- a-SiO2 slab with 4.1 surface OH per nm², reaction [C5H9O2]* + HfCp(NMe2)3 → NMe2* + [C5H9O2]Hf(C5H5)(NMe2)2 (HfCp(NMe2)3 = (cyclopentadienyl)tris(dimethylamido)hafnium) at a full inhibitor layer of pivalic acid (bound by tBuCOOH + OH* → C5H9O2* + H2O; 2.8 per nm²), less one molecule per cell,, 1.45 nm² cell, gas at 10 Pa: transition-state theory on r2SCAN+rVV10 (remark: not checked against measurements; from a constrained structure, not a true saddle; one patch of a glass that a learned potential made; the slab has a lower form; with estimated vibrations) log10 A (s⁻¹), reaction from the adsorbed state, 250 °C 10.5, common logarithm of the forward reaction rate coefficient (per second, from the adsorbed state) at 250 °C -6.9